DFT results

compound & symmetry & case & method & remark & result \\
\hline
RuSi (ruthenium monosilicide) & Pm-3m & under uniaxial strain perpendicular to (110), in-plane lattice parameters fixed & r²SCAN & - & stiffness of the softest long-wavelength acoustic mode at a tensile strain of 6% 50.5 GPa \\
ZrN (zirconium nitride) & Fm-3m & under uniaxial strain perpendicular to (111), in-plane lattice parameters fixed & r²SCAN & past the first instability in r2SCAN & stiffness of the softest long-wavelength acoustic mode at a tensile strain of 18% 21.2 GPa; stiffness of the softest long-wavelength acoustic mode at a tensile strain of 21% -2.9 GPa; stiffness of the softest long-wavelength acoustic mode at a tensile strain of 24% -26.2 GPa; stiffness of the softest long-wavelength acoustic mode at a tensile strain of 39% -116.2 GPa \\
TaAl₃ (tantalum trialuminide) & I4/mmm & D022 structure, uniaxial tension along [100] at a constant hydrostatic tension of 2 GPa, all other stress components relaxed, stress and strain measured from the hydrostatic state & r²SCAN & past the first instability in r2SCAN & stiffness of the softest long-wavelength acoustic mode at a tensile strain of 13.8% 16.4 GPa \\
AlAs (aluminum arsenide) & F-43m & under (111)[-1-12] shear, all other stress components relaxed & r²SCAN & - & effective elastic constant of the slowest sound wave at shear strain γ = 21% 7.3 GPa; effective elastic constant of the slowest sound wave at shear strain γ = 28% 0.6 GPa \\
Be (beryllium) & P6₃/mmc & under uniaxial tension along [2-1-10], all other stress components relaxed & r²SCAN & - & stiffness of the softest long-wavelength acoustic mode at a tensile strain of 12.5% 16.8 GPa \\
AlN (aluminum nitride) & F-43m & under uniaxial tension along [111], all other stress components relaxed & r²SCAN & - & stiffness of the softest long-wavelength acoustic mode at a tensile strain of 12.5% 50.0 GPa \\